DFT results

When NdLiP4O12 (#15) is calculated with r2SCAN, the field gradient Vzz (Li) is -0.129 ×10²¹ V/m², the field gradient's asymmetry (Li) is 0.28, the quadrupole coupling size (Li) is 0.125 MHz and the highest NQR line (Li) is 0.063 MHz. When Pd6Ba2BAs (#166) is calculated with r2SCAN, the volume is 20 Å³/atom.